Simulation summary

Ta8 Ti1 (space group I4/mmm, tetragonal) | DFT (r2SCAN) | lattice constant a: 9.886 Å | lattice constant c: 3.301 Å | density: 15.39 g/cm³ | mean distance to the nearest neighbour: 2.848 Å | shortest distance between two atoms: 2.844 Å
LaNiRuGe2 (space group I-4m2), (100) surface, 8.1 Å film | SOGGA (remark: doubtful: the cells may differ in a second way, such as a distortion that only some of them made, so their differences needn't come from the stated change) | work function: 3.97 eV
Pd3 S2 Sb2 (space group I2_13, cubic) | hybrid DFT (HSE06) | density of states within about 0.4 eV of the Fermi level: 0.210 states/eV per atom
URhSn (space group P-62m), neutral Rh vacancy (next to 3 Sn and 6 U), 27-atom cell | DFT (PBEsol) | mean outward shift of the defect site's first shell of neighbours: -0.008 Å | largest shift of a host atom: 0.213 Å
Br3 Fr1 Rb2 (space group P-3m1, trigonal) | DFT (r2SCAN) | mean electron effective mass: 0.38 m_e
Ca1 Co1 Sb2 (space group P4/nmm, tetragonal) | PET-OMat-S (machine-learned potential) | elastic constant C44: 5.26 GPa | Poisson's ratio (Hill average): 0.349
Br1 O2 U1 (space group Cmcm, orthorhombic) | rev-vdW-DF2+U | calculated band gap: 1.75 eV
Ag1 Cu1 Zr1 (space group P-6m2, hexagonal), neutral Zr-on-Ag antisite (Zr_Ag), 36-atom supercell, elemental reference states | DFT (r2SCAN) | formation energy: 1.22 eV
Al1 Ca1 Ga2 Mg1, (100) film, ~11 Å thick, outermost Al replaced by Ge | DFT (LDA) | density of states within about 0.2 eV of the Fermi level: 0.427 states/eV per atom
Ag2 Al2 Co1(11-20) (space group R3m, rhombohedral), d_slab = 4.2 Å | hybrid DFT (HSE06) | work function: 4.38 eV
As1 Br2 Cl1 Sr3 (space group P4/mmm, tetragonal), neutral Cl-on-Br antisite (Cl_Br), 28-atom supercell, elemental reference states | DFT (r2SCAN) | formation energy: -0.37 eV
SrPt4Ga2Al (space group R-3m), Ca substituting for Sr, 1 in 4 | mBEEF | density of states within about 0.4 eV of the Fermi level: 0.357 states/eV per atom
Bi4 Se1 Y5(100) (space group I4/m, tetragonal), d_slab = 14.5 Å | hybrid DFT (HSE06) | work function: 3.51 eV
In1 Te4 Y5, (001) film, film thickness ~9 Å, plane indexed on the ordered lattice, Al replacing the outermost In atoms | DFT (r2SCAN) | density of states within about 0.2 eV of the Fermi level: 0.371 states/eV per atom
rock-salt MgSe | vdW-DF-cx | volume: 20.9 Å³/atom
B1 Ca1 Ni4 (space group P6/mmm, hexagonal), C at the B position (C_B), 1 out of 6 | DFT (PBEsol) | substitution energy: 0.87 eV